Computed values

formula	symmetry	system	functional	remark	result
ordered ZnIn0.5Al1.5O4	R-3m	-	WC	-	hole effective mass (harmonic mean over directions) 1.792 m_0
NiIn2TiO6	P-6m2	-	DFT (r2SCAN)	-	calculated band gap Eg 0.00 eV
HfZrTi2O8	Pm	+2% biaxial strain in the (001) plane, other dimensions held	DFT-PBE	-	nearest-neighbor distance averaged over all atoms 2.006 Å; min. O–1NN distance 1.897 Å; maximum first-shell O–neighbour separation r_max 2.241 Å
Ga4Al3P7	R3m	-	GFN1-xTB (tight binding)	-	atomic volume 22.0 Å³/atom
La2PbSnS6	P21/c	-3.6% uniaxial strain along [100], other dimensions held	PET-OMat-S (machine-learned potential)	-	strain energy Es 7.803 meV per atom; longitudinal stress in uniaxial tension (+) or compression (−) -2.720 GPa
ZrWMo	Imma	(001) biaxial strain, ε = -0.5%	EAM (force field)	-	strain energy Es 1.022 meV per atom; mean in-plane normal stress in the tension-positive convention -1.796 GPa
ordered Mg0.5Zn0.5SnO3	Cm	-	PW91	doubtful	hole effective mass (harmonic mean over directions) 6.748 m_0
TaWRh6	P4/mmm	-	PET-OMat-S (machine-learned potential)	-	incompressibility 261 GPa